Calculated properties

At the AM05 level, GeSi$_{3}$O$_{8}$ in Pmmm, orthorhombic shows a calculated bandgap of 3.78 eV. According to MS2, W$_{2}$MoSe$_{3}$Te$_{3}$ in Cm, monoclinic has a calculated bandgap of 0.92 eV. At the HSE06@PBE level, GeSi$_{2}$ in C2/m, monoclinic shows a calculated bandgap of 1.04 eV. At the DFT (r2SCAN) level, a (110) slab of cadmium selenide (CdSe) (thickness ~8 Å, S replacing the outermost Se atoms) shows a calculated bandgap of 0.75 eV.